Computed values

| formula | space group | functional | remark | mixing enthalpy with respect to Pnma PdGe and Pnma PdSi [meV/atom] |
|---|---|---|---|---|
| Pd₄Si₃Ge | #6 | DFT-PBE | doubtful: it includes the strain energy of another functional's geometry | 5.786 |